[DD-PBE0 on HSE06 geometries] rutile (TiO₂), Ti-site Cr (Cr_{Ti}), charge -1, spin 3/2, about D2h symmetry, nucleus: Cr with 6 O at 1.98 to 2.00 Å, part of the defect and with the most spin (remark: not checked against measurements): nuclear quadrupole coupling e²qQ/h of ⁵³Cr = -2.96 MHz
[PBEsol on HSE06 geometries] rutile SnO₂ (P4₂/mnm, tetragonal), Sn-site Cr (Cr_{Sn}), charge +1, spin 1/2, about D2h symmetry, nucleus: Cr with 6 O at 1.89 to 1.90 Å, part of the defect and with the most spin (remark: not checked against measurements; the ground state is unsure): nuclear quadrupole coupling e²qQ/h of ⁵³Cr = -27.6 MHz